First-principles data

crystal & space group & system & functional & work function Φ [eV] \\
\hline
(103) Ce$_{2}$InO$_{2}$ surface & I4/mmm & - & r2SCAN meta-GGA & 2.7 \\
(110) Zr$_{3}$Ge surface & P4$_{2}$/n & - & r2SCAN meta-GGA & 3.4 \\
(100) Y$_{4}$Se$_{7}$ surface & P$\bar{4}$2m & - & r2SCAN+rVV10 & 3.8 \\
(210) Mo$_{2}$IrB$_{2}$ surface & Pnnm & - & r2SCAN meta-GGA & 4.3 \\
(010) KRhCd$_{3}$ surface & Imma & - & r2SCAN+rVV10 & 3.0 \\
(13$\bar{2}$) Pd$_{13}$Al$_{2}$ surface & C2/m & - & r2SCAN meta-GGA & 5.0 \\
(011) Rh$_{3}$Ge$_{4}$ surface & Pnma & - & r2SCAN meta-GGA & 4.7 \\
Ag5Ga2 & C2/c & (201) surface & r2SCAN meta-GGA & 4.5 \\
(110) HfAl$_{2}$Ge surface & I4/mmm & - & r2SCAN+rVV10 & 4.2 \\
(001) Pd$_{4}$Cu surface & I4/mmm & - & r2SCAN meta-GGA & 5.1 \\
(010) ScGe surface & Pnma & - & r2SCAN meta-GGA & 3.8 \\
(101) Zr$_{2}$Al surface & I4/mcm & - & r2SCAN meta-GGA & 3.6 \\